## SiGe (F-43m) with V replacing 3.12% of the Si atoms (7.3×10²⁰ cm⁻³), ordered alloy, periodic array of neutral dopants, at the undoped r2SCAN lattice, no spin-orbit coupling
r2SCAN results
remark: not checked against measurements
mean energy of the majority-spin V d level in the conduction band above the valence band edge: 1.27 eV
bottom of the majority-spin V d level in the conduction band, above the valence band edge: 0.93 eV
maximum energy of the majority-spin V d-like conduction-band resonance above E_VBM: 1.64 eV
occupation of the majority-spin V d level in the conduction band: 0.0 %
V character of the majority spin V d-derived conduction-band level: 48 %

## Ge (Fd-3m) with V on 0.781% of the Ge sites (3.4×10²⁰ cm⁻³), periodic array of neutral dopants, at the undoped r2SCAN lattice, no spin-orbit coupling, conduction band edge taken at L
r2SCAN results
remark: not checked against measurements
mean energy of the majority-spin V d level in the conduction band above the valence band edge: 0.990 eV
bottom of the majority-spin V d level in the conduction band, above the valence band edge: 0.74 eV
maximum energy of the majority-spin V d-like conduction-band resonance above E_VBM: 1.19 eV
occupation of the majority-spin V d level in the conduction band: 0.0 %
V character of the majority spin V d-derived conduction-band level: 42 %